Simulation summary

Crystal, Space group, Method, Result
C2HK5N4, P4/ncc, r2SCAN+rVV10, hole mass (in the ab plane) 4.3 m_e; hole mass (along c) 23 m_e
monoclinic Sc2Hf5Zr4, C2/m, r2SCAN meta-GGA, "electrons per atom (filled shells, Sc 3d) 1.8; band centre from the Fermi level (filled shells, Sc 3d) -1.20 eV; electrons per atom (filled shells, Hf 5d) 3.1; band centre from the Fermi level (filled shells, Hf 5d) -1.41 eV; electrons per atom (filled shells, Zr 4d) 3.2; band centre from the Fermi level (filled shells, Zr 4d) -1.36 eV"